Simulation summary

compound, symmetry, case, theory, remark, surface energy [J m-2]
hexagonal Hf2CSb(11-20) surface, P6_3/mmc, 6.8 Å thick layer, hybrid DFT (HSE06), doubtful: it includes the strain energy of another functional's geometry, 1.87
HT-TiPtGe, Pnma, "(010) surface, 5.8 Å film", PET-MAD-S 1.6 (machine-learned potential), -, 2.05